Calculated properties

With r2SCAN meta-GGA, we obtain for Ru2O2F3 in C2/c an electron effective mass along b of 0.88 m0, an electron effective mass in a direction tilted 4 degrees from the c axis of 4.9 m0 and an effective electron mass at 4° to the a* axis of 21 m0. Calculations on Zr2Ru5GeB2 in P4/mbm with r2SCAN meta-GGA yield an interband imaginary permittivity ε″ at 0.5 eV of 36, an interband imaginary permittivity ε″ at 0.75 eV of 26, an interband imaginary permittivity ε″ at 1 eV of 18, an interband imaginary permittivity ε″ at 1.25 eV of 13, an interband imaginary permittivity ε″ at 1.5 eV of 15 and an interband imaginary permittivity ε″ at 2 eV of 20. With r2SCAN meta-GGA, we obtain for Ca3Ag2Au in P4/mmm a modulus of rigidity of 17.0 GPa, a Young modulus of 45.3 GPa, a Poisson ratio of 0.33, a ρ_calc of 6.02 g/cm3, a bulk modulus −V(∂P/∂V) of 44.7 GPa and a universal anisotropic index of 0.13. Calculations on WTeSe3I in P-1 with r²SCAN+rVV10 yield a barycentre of the filled part of the Se 4p band referenced to the valence band edge Ev of -3.50 eV, a number of 5p electrons per iodine atom in filled states of 5.3 and a barycentre of the filled part of the I 5p band referenced to the valence band edge Ev of -1.62 eV.